SrCa5O6 in C2/m, temperature: 600, mass of: Sr, mass: 40.1 by Boltzmann equation in PET-MAD, on a structure that the potential relaxed and DFT didn't, with Sr's mass set to 40.1 => direction-averaged lattice thermal conductivity κ_lat at 600 K from the phonon BTE with a machine learning potential and one element's atomic mass altered 5.55 W/m·K, lattice thermal conductivity along the most conductive direction at 600 K from the Boltzmann transport equation (machine-learned potential, atomic mass of one element changed) 6.41 W/m·K, smallest eigenvalue of κ_lat (MLIP, phonon BTE, T = 600 K, one element's mass altered) 4.56 W/m·K, ratio of κ_ph along the most conductive direction to that along the least conductive at 600 K with one element assigned a different mass (Boltzmann transport, ML force field) 1.41, directionally averaged lattice thermal conductivity of the isotopically pure crystal at 600 K from the Boltzmann transport equation using a machine-learned interatomic potential, with a modified mass for one element 5.57 W/m·K, phonon ⟨Γ/ω⟩ at 600 K (MLIP, BTE, modified mass for one element) 4.88 %